1. Ba2GeSe4 (space group Ama2, No. 40): r2SCAN+rVV10 G-modulus 14 GPa, E 37 GPa
2. calcite-type vanadium borate: r2SCAN+U+rVV10 G-modulus 98 GPa, E 254 GPa
3. SmAg4Cd2 (space group I4/mmm, No. 139): r²SCAN G-modulus 26 GPa, E 71 GPa
4. BeZnSn2As4 (space group I-4, No. 82): r²SCAN G-modulus 41 GPa, E 101 GPa
5. 2H-BaNiO3 (space group P63/mmc): r2SCAN+U G-modulus 30 GPa, E 81 GPa
6. Ca24RhRu5O36 (space group P-3): r²SCAN G-modulus 60 GPa, E 155 GPa
7. rhombohedral PbZrO3 (space group R3m): r²SCAN G-modulus 57 GPa, E 150 GPa
8. ThRh3B (space group Pm-3m, No. 221): r²SCAN G-modulus 67 GPa, E 181 GPa
9. Ti2WIn (space group Fm-3m, No. 225): r²SCAN G-modulus 52 GPa, E 141 GPa
10. CuCd2GaSe4 (space group I-42m, No. 121): r2SCAN+rVV10 G-modulus 20 GPa, E 55 GPa
11. Ni2PdSi4 (space group R-3m, No. 166): r²SCAN G-modulus 70 GPa, E 186 GPa
12. SrCaLaNbO6 (space group Pc, No. 7): r²SCAN G-modulus 66 GPa, E 170 GPa